Simulation summary

* Co2Fe9 (C2/m, No. 12), gap: HSE06, wavelength: 193, period: 100, width: 30, height: 150: r2SCAN, with independent particles film's refractive index n at 193 nm 0.84, film's extinction coefficient k at 193 nm 1.62
* CuFe2O12V3 (P-1, No. 2), gap: HSE06, wavelength: 193, period: 100, width: 30, height: 150: r2SCAN+U with the gap of HSE06, with independent particles film's refractive index n at 193 nm 2.06, film's extinction coefficient k at 193 nm 1.25
* GeO5Sc2 (C2/c, No. 15), gap: G0W0, wavelength: 193, period: 100, width: 30, height: 150: r2SCAN+rVV10 with the gap of G0W0@r2SCAN, with independent particles film's refractive index n at 193 nm 2.11, film's extinction coefficient k at 193 nm 0.00
* cubic boron antimonide, gap: HSE06, wavelength: 193, period: 100, width: 30, height: 150: r2SCAN with the gap of HSE06, with independent particles film's refractive index n at 193 nm 2.26, film's extinction coefficient k at 193 nm 3.21
* GeSb4Se7 (P-3m1, No. 164), gap: HSE06, wavelength: 193, period: 100, width: 30, height: 150: r2SCAN+rVV10 with the gap of HSE06, with independent particles film's refractive index n at 193 nm 0.94, film's extinction coefficient k at 193 nm 1.59
* B2 cobalt monoaluminide (Pm-3m, No. 221), gap: HSE06, wavelength: 193, period: 100, width: 30, height: 150: r2SCAN, with independent particles film's refractive index n at 193 nm 2.65, film's extinction coefficient k at 193 nm 2.11
* As2BeK4 (R-3m, No. 166), gap: HSE06, wavelength: 193, period: 100, width: 30, height: 150: r2SCAN+rVV10 with the gap of HSE06, with independent particles film's refractive index n at 193 nm 1.13, film's extinction coefficient k at 193 nm 1.49
* ErIG (Er3Fe5O12), gap: own, wavelength: 193, period: 100, width: 30, height: 150: r2SCAN, with independent particles film's refractive index n at 193 nm 1.77, film's extinction coefficient k at 193 nm 0.97
* elemental phosphorus (P63/mmc, No. 194), gap: own, wavelength: 193, period: 100, width: 30, height: 150: r2SCAN+D4, with independent particles film's refractive index n at 193 nm 2.10, film's extinction coefficient k at 193 nm 2.14
* rocksalt cobaltous oxide (Fm-3m, No. 225), gap: G0W0, wavelength: 193, period: 100, width: 30, height: 150: r2SCAN with the gap of VASP's G0W0@r2SCAN, with independent particles film's refractive index n at 193 nm 1.32, film's extinction coefficient k at 193 nm 0.99
* Al5Se8 (F-43m), gap: HSE06, wavelength: 193, period: 100, width: 30, height: 150: PBEsol, with independent particles film's refractive index n at 193 nm 2.43, film's extinction coefficient k at 193 nm 2.36
* GaSc7Y8 (P-6m2, No. 187), gap: HSE06, wavelength: 193, period: 100, width: 30, height: 150: r2SCAN, with independent particles film's refractive index n at 193 nm 1.04, film's extinction coefficient k at 193 nm 1.60
* IrSbSm (Pnma, No. 62), gap: HSE06, wavelength: 193, period: 100, width: 30, height: 150: r2SCAN+rVV10, with independent particles film's refractive index n at 193 nm 2.14, film's extinction coefficient k at 193 nm 2.04
* NiO4Ta (I41md, No. 109), gap: own, wavelength: 193, period: 100, width: 30, height: 150: r2SCAN, with independent particles film's refractive index n at 193 nm 1.48, film's extinction coefficient k at 193 nm 1.25
* AlGaMgS4 (I-4, No. 82), gap: HSE06, wavelength: 193, period: 100, width: 30, height: 200: r2SCAN with the gap of HSE06, with independent particles film's refractive index n at 193 nm 2.92, film's extinction coefficient k at 193 nm 1.16
* GeIn4Sb2Te (I-42m, No. 121), gap: G0W0, wavelength: 193, period: 100, width: 30, height: 150: r2SCAN+rVV10 with the gap of G0W0@r2SCAN, with independent particles film's refractive index n at 193 nm 0.90, film's extinction coefficient k at 193 nm 2.17